Calculated properties

formula & symmetry & method & V/N [Å^3/atom] \\
\hline
ordered W₀.₂₅Mo₀.₇₅Te₂ & R3m & r2SCAN+rVV10 & 25.9 \\
Ta2VCo20B6 & Fm-3m & r²SCAN & 9.9 \\